{"compound": "AlF3", "system": "knocked-on fluorine atom, α-AlF3, 2 Al neighbours, 176-atom supercell at 0 K, PKA direction ≈3° from [0001], 54° from the closest bond direction, impact parameter 0.8 Å with the F atom 4.1 Å ahead, single trajectory at E_PKA = 15.7 eV", "method": "DFT (r2SCAN)", "remark": "not checked against measurements", "excess energy of the relaxed damaged cell over the undamaged cell [eV]": 5.45}
{"compound": "MoS2", "system": "knocked-on molybdenum atom, 2H phase, one run with a 42.8 eV PKA bonded to 6 S atoms, 150-atom cell at 0 K, r2SCAN+rVV10 lattice constants, PKA launched ~3° off [-1010] and 38° from the vector to a bonded neighbour, aimed 1.5 Å wide of the S atom 1.9 Å in front", "method": "PBEsol on r2SCAN geometries", "remark": "not checked against measurements; run without spin, though a magnetic state lies lower", "excess energy of the relaxed damaged cell over the undamaged cell [eV]": 8.83}
{"compound": "GaInAs2", "system": "knocked-on gallium atom, CuAu-ordered ZB, knock-on atom with 4 As neighbours, 144-atom box at 0 K, recoil direction [0.33 -1 -0.5], 25° off the nearest bond, undeflected path passing 1.0 Å from the As atom 2.3 Å ahead", "method": "r2SCAN molecular dynamics", "remark": "not checked against measurements", "stored defect energy after relaxation (11.9 eV PKA) [eV]": 3.52, "stored defect energy after relaxation (22.6 eV PKA) [eV]": 4.50, "stored defect energy after relaxation (24.8 eV PKA) [eV]": 5.75}
{"compound": "Si2N2O", "system": "recoiling N atom, sinoite structure, axes c < b < a, bonded to 3 Si, 200-atom cell at 0 K, kicked about 3° off [100], 59° from pointing at a bonded neighbour, on a line that passes 1.1 Å from the O atom 2.5 Å ahead, one trajectory after a recoil of 18.8 eV", "method": "DFT (r2SCAN)", "remark": "not checked against measurements", "excess energy of the relaxed damaged cell over the undamaged cell [eV]": 10.40}
{"compound": "AlN", "space_group": "P63mc, #186", "system": "knocked-on aluminum atom, 192-atom wurtzite supercell at 0 K, primary knock-on atom bound to 4 N, impulse approx. 3° from [000-1] and 69° from aiming at a bonded neighbour, launch line offset 0.2 Å from the N atom 3.1 Å ahead", "method": "r2SCAN molecular dynamics", "remark": "not checked against measurements", "stored defect energy after relaxation (106 eV PKA) [eV]": 11.96}
{"compound": "AlSb", "space_group": "F-43m, #216", "system": "knocked-on aluminum atom, E_PKA = 11.9 eV, one run, T = 0 K, 144 atoms, CN = 4 (Sb), initial velocity ≈3° off [110] and 38° off the PKA→bonded neighbor vector, impact parameter b = 0.2 Å to Al 4.4 Å ahead", "method": "DFT (r2SCAN)", "remark": "not checked against measurements", "excess energy of the relaxed damaged cell over the undamaged cell [eV]": 2.58}
{"compound": "HfO2", "system": "knocked-on oxygen atom, monoclinic baddeleyite, a < b < c, β = 99°, PKA site CN = 3 (Hf), N = 192 atoms, T = 0 K, recoil angle ≈ 3° to [010] and 40° to a bonded neighbor's direction, O atom 2.5 Å ahead at impact parameter 1.2 Å, E_PKA = 22.6 eV, one MD run", "method": "RPBE on r2SCAN geometries", "remark": "not checked against measurements", "excess energy of the relaxed damaged cell over the undamaged cell [eV]": 4.80}
{"compound": "WS2", "system": "knocked-on sulfur atom, 2H, bonded to 3 W, 150 atoms at 0 K, r2SCAN+rVV10 lattice, kick [-0.11 -0.89 1 -0.55], 104° off bond, 1.1 Å impact parameter with the S atom 4.7 Å ahead", "method": "r2SCAN molecular dynamics", "remark": "not checked against measurements", "stored defect energy after relaxation (15.7 eV PKA) [eV]": 7.23, "stored defect energy after relaxation (17.2 eV PKA) [eV]": 7.23}